DFT results

* In3PtY4 [P4/mmm]: HISS density of states within about 0.4 eV of the Fermi level 0.459 states/eV per atom
* ZrCu2Zn [Fm-3m], (110) surface, 10.8 Å film: MS1 density of states within about 0.2 eV of the Fermi level 0.439 states/eV per atom
* Ag2GeTe3 (110) surface [Cmc2_1], 19.8 Å thick: HSE06 hybrid DFT surface energy 0.18 J/m²
* Ru6CaP4 [P-6m2]: OFR2 density of states within about 0.4 eV of the Fermi level 0.584 states/eV per atom
* AlIn2As3 [C222_1]: rev-vdW-DF2 theoretical gap between filled and empty levels 0.112 eV
* Sn4Zn3AgCa2 [P-4m2], neutral zinc-on-tin antisite defect (site 1 of 3), 30-atom supercell: r2SCAN meta-GGA density of states within about 0.4 eV of the Fermi level 0.275 states/eV per atom
* Sn2Cu (100) surface [Pnma], 8.0 Å thick: r2SCAN+SOC (remark: doubtful: it includes the strain energy of another functional's geometry) surface energy 0.59 J/m²
* SrCuInS3 [P21/m], (010) surface, 7.8 Å film: r2SCAN meta-GGA surface energy 0.52 J/m²
* ZnBaP2O7 [P-1], strontium dopant on a barium site, 1 out of 4: BEEF-vdW theoretical widest gap near the Fermi level 4.769 eV, theoretical gap between filled and empty levels 4.769 eV
* AlSiP3 [Pnma], (100) surface, 8.8 Å film: HSE06 hybrid DFT (remark: doubtful: the cells may differ in a second way, such as a distortion that only some of them made, so their differences needn't come from the stated change) theoretical smallest direct gap 1.321 eV
* Ag2H2F5 [Immm], (100) surface, 3.5 Å film: HSE06 hybrid DFT work function 8.47 eV
* PtSn3S8 [P-3m1]: PET-MAD-S 1.6+D3(BJ) (machine-learned potential) bulk modulus 43 GPa
* ZrSc4 (110) surface [I4/m], 5.1 Å thick: HISS density of states within about 0.2 eV of the Fermi level 1.462 states/eV per atom
* Au4Ta2Nb3Zr [Amm2]: DFT (PBEsol) volume 17.6 Å³ per atom
* Pt2La5 (001) surface [C2/c], 3.6 Å thick: SG4 density of states within about 0.2 eV of the Fermi level 1.762 states/eV per atom
* Sn3Ge8C3 [Cm], neutral vacant carbon site (site 1 of 3), 42-atom supercell, elemental reference states: r2SCAN meta-GGA formation energy -0.67 eV
* ordered HfAl2.5Ga0.5 [C222]: DFT (PBEsol) theoretical band gap 0.00 eV
* Pb6MgS7 [C2/m]: optB86b-vdW (remark: doubtful: it includes the strain energy of another functional's geometry) formation energy -0.80 eV per atom
* ordered GaAs0.5Sb0.5 [P2_1]: r2SCAN meta-GGA formation energy 0.05 eV per atom
* HgCu2Br3I [P1], tellurium dopant on an iodine site, 1 out of 5: DFT (PBEsol) (remark: doubtful) net spin moment of the cell 0.483 μB, largest spin moment on one atom 0.068 μB
* Mo2W4Ta3 [P-3m1], neutral molybdenum-on-tantalum antisite defect (next to 1 Mo, 3 Ta and 4 W), 36-atom supercell, elemental reference states: HSE06 hybrid DFT (remark: doubtful: it includes the strain energy of another functional's geometry) formation energy -0.12 eV
* RuAsTe (001) surface [P2_1/c], 11.7 Å thick: PET-MAD-S 1.6 (machine-learned potential) surface energy 1.05 J/m²
* LuCsTe2 [P6_3/mmc]: DFT (PBEsol) (remark: without LO-TO splitting) highest zone-center phonon 154 cm⁻¹
* InZn6Cu6 [C2/m], neutral vacant zinc site (site 3 of 3), 26-atom supercell, elemental reference states: HSE06 hybrid DFT (remark: doubtful: it includes the strain energy of another functional's geometry) formation energy 0.92 eV